Calculated properties

[HSE06 on r²SCAN geometries] CdS:Cl (wurtzite, P63mc) with Cl_S on 6.25% of the S sublattice, 1.2×10²¹ cm⁻³, ordered neutral dopants, r2SCAN+rVV10 lattice parameters of the pristine host, spin-orbit coupling neglected (remark: this method missed its lab check): optical effective mass along c (undoped host with as many electrons in rigid bands) = 0.460 m_e, optical effective mass perpendicular to c (undoped host with as many electrons in rigid bands) = 0.493 m_e
[r2SCAN meta-GGA] diamond cubic silicon in Fd-3m, copper-tin pair (Cu_i–Sn_Si), net magnetization 0 μB (q = +1), 1 μB (q = 0) (remark: depends on the cell's size; this method missed its lab check): transition level above valence band (+1/0) = 0.68 eV, transition level below conduction band (+1/0) = 0.09 eV
[DFT (PBEsol)] Ag at the coincidence interface of Rh(111) with Si-terminated 3C-SiC(111), one solute atom per 0.75 nm², matched at 4:3 surface cells, rotated by 30°, SiC strained by 0.7% and 0.7% (remark: the same calculation in r2SCAN missed its lab check; an idealized interface, with no sites tried inside the SiC; the conductor would break within itself first; includes a transfer of charge that parted faces wouldn't have): Rice-Wang change in the work of separation per solute atom (negative if embrittling) (solute on the SiC fracture surface) = -0.86 eV
[r²SCAN on HSE06 geometries] baddeleyite (zirconium dioxide), strontium-germanium pair (Sr_Zr–Ge_Zr), charge -1, spin 1/2, about C1 symmetry, nucleus: O with 3 Zr at 2.06 to 2.14 Å, 2.71 Å from the atom with the most spin (remark: this charge is never the stable one; in a test radical the isotropic part was over 25% off the all-electron value): isotropic ¹⁷O hyperfine coupling a = -5.55 MHz, axial ¹⁷O hyperfine coupling b (A∥ = a + 2b) = -3.84 MHz
[HSE06 on r²SCAN geometries] zinc oxide in P63mc, WZ, isotropic in-plane tensile strain in (11-20), out-of-plane σ_zz = 0 (remark: not checked against measurements): ideal biaxial strength (estimated at r2SCAN's peak strain) = 23.8 GPa
[r2SCAN meta-GGA] interstitial H near the SiO2/Si(001) interface, interface 1, 0.5 Å on the Si side, 2 Si coordination for charge +1, 1 Si coordination for charge -1, E_F = E_V of Si, μ referenced to H2 molecules (remark: one site in one model; its depth differs with its charge; not checked against measurements): formation energy (charge +1) = 0.77 eV, formation energy (charge -1) = 1.93 eV
[PBEsol on rescaled r²SCAN geometries] Al3Sc in Pm-3m, Br trapped at a vacancy of Sc (remark: not checked against measurements): log10 of the vacancies per host atom needed to trap half of the Br (100 °C) = -39.5, log10 of the vacancies per host atom needed to trap half of the Br (400 °C) = -21.7, log10 of the vacancies per host atom needed to trap half of the Br (800 °C) = -13.5
[r2SCAN meta-GGA] wurtzite gallium nitride, vacancy-iron pair (V_N–Fe_Ga), most stable configuration of each charge state (remark: not checked against measurements): lowest principal value of the elastic dipole (positive if it expands the crystal) (charge 0) = -6.8 eV, middle principal value of the elastic dipole (positive if it expands the crystal) (charge 0) = -3.1 eV, highest principal value of the elastic dipole (positive if it expands the crystal) (charge 0) = -2.1 eV
[r2SCAN meta-GGA] amorphous In-Ga oxide (In:Ga = 2:1), O atom (bonded to 2 In and 1 Ga; to 3 In and 1 Ga without the defect; 2.70 Å from the defect) at two interstitial H from a split H2 (charge 0; as one H on metal and a hydroxyl; the metals nearest to either H are In at 1.7 Å, Ga at 2.5 Å, In at 2.7 Å, In at 2.8 Å and In at 3.0 Å) (remark: not checked against measurements; a learned potential made the glass; with the core hole its sign may differ): initial-state O 1s binding-energy shift (relative to its element's mean in the defect-free film) = 0.02 eV, initial-state O 1s binding-energy shift (relative to the same atom without the defect) = -0.48 eV
[r²SCAN+rVV10] a 5-layer stack of InSe in AbbA BccB CaaC BccB CaaC stacking, sites lettered from the bottom, anions in capitals: spacing between the facing atomic planes of layers 1 and 2 (from the bottom) = 3.122 Å, spacing between the facing atomic planes of layers 2 and 3 (from the bottom) = 3.117 Å, spacing between the facing atomic planes of layers 3 and 4 (from the bottom) = 3.116 Å, spacing between the facing atomic planes of layers 4 and 5 (from the bottom) = 3.122 Å
[HSE06 hybrid DFT] O vacancy near the interface of SiO2 deposited on the polar faces of Al0.25Ga0.75N, within amorphous SiO2, 2.6 Å from interface 1 (Al0.25Ga0.75N (0001), metal face, against SiO2), 2 Si neighbours at the site (remark: one site in one model): net spin moment (charge state 0) = 0.00 μB, shortest distance across the vacancy, Si-Si (charge state 0) = 2.37 Å
[r2SCAN meta-GGA] divanadium nitride in P-31m, interstitial carbon, most favorable site, C coordination: 6 V + 1 N, host N off-lattice: Bader charge of C = -1.76 e, Bader volume of C = 10.1 Å³
[PW6B95-D3(BJ)//ωB97X-D3(BJ)] protonolysis channel of the gas-phase In(CH3)3 + (CH3)2NNH2 reaction leading to In(CH3N(CH3)NH)(CH3)2 + CH4: reaction enthalpy at 298 K = -52.4 kJ/mol
[ωB97M-V/SMD//B3LYP-D4] INT3 of HF2⁻ attack on the Sn-O bond of the Sn(OH)3-OSn(OH)3 cluster model of SnO2 in aqueous solution, no further explicit waters, etchant at 1 mol/L, a path on which the metal first binds the new group; at this point: with the bond whole and a new group other than water on the metal: Sn-O Wiberg bond order (bond to the leaving group) = 0.43, intrinsic atomic orbital charge on the central Sn = 2.06 e, intrinsic atomic orbital charge on the leaving O = -0.86 e
[HSE06 on r²SCAN geometries] In-Ga-Zn oxide (amorphous, 1:3:6 metal atomic ratio), H atom (neighbours Ga at 1.64 Å (which has 4 O), Zn at 1.78 Å (4 O); nearest O at 2.44 and 2.47 Å) at an O vacancy holding one H (charge 0; as H on metal; the missing O was bonded to 1 Ga and 3 Zn; nearest metals Zn at 1.5 Å, Ga at 2.0 Å, Zn at 2.5 Å, Ga at 3.1 Å and Zn at 3.1 Å) (remark: a learned potential made the glass; this form is never the stable one in HSE06): net s spin on the atom (in its PAW sphere) = 0.003 electrons
[r²SCAN with HSE06 band edges] zinc-blende ZnS, rhodium on the zinc site (remark: less sure for a partly filled d or f shell; a charge may not be stable; the host's gap may be too narrow): transition level above valence band (+2/+1) = 0.21 eV, transition level below conduction band (+2/+1) = 3.16 eV